* reaction Rh(acac)(cod)* → Rh(cod)* + acac* on Rh(111) precovered with 7.6 O per nm², 1.57 nm² cell, acac: acetylacetonate, cod: 1,5-cyclooctadiene: r²SCAN+rVV10//rev-vdW-DF2 (remark: the same calculation in rev-vdW-DF2 missed its lab check on clean surfaces' barriers; the layer has a lower arrangement that the search missed; the layer rearranges into a higher form than its reference, and a lower one may exist; the search may have missed a lower arrangement of the layer; the slab's lower magnetic state isn't used) transition-state energy relative to the gas-phase reactant -1.25 eV
* HCOOH(ads) → CHOH(ads) + O(ads) on Mo(321) at a N(CH3)2 precoverage of 3.6 nm⁻², lateral cell area: 1.11 nm²: rev-vdW-DF2 (remark: this method missed its lab check on clean surfaces' barriers; any barrier to entering the layer is left out) transition-state energy relative to the gas-phase reactant -1.01 eV
* the reaction H2O* → OH* + H* on Ru(0001) precovered with 2.9 CH2CHCH2 per nm², 1.02 nm² cell: r²SCAN+rVV10//rev-vdW-DF2 (remark: the same calculation in rev-vdW-DF2 missed its lab check on clean surfaces' barriers; any barrier to entering the layer is left out) transition-state energy relative to the gas-phase reactant 0.04 eV
* reaction HI* → H* + I* on Ir(111) precovered with 2.5 Me-amd per nm², 1.61 nm² cell, Me-amd: N,N'-dimethylacetamidinate: rev-vdW-DF2 (remark: this method missed its lab check on clean surfaces' barriers; any barrier to entering the layer is left out; the saddle is mainly another motion than the bond's breaking) transition-state energy relative to the gas-phase reactant -0.37 eV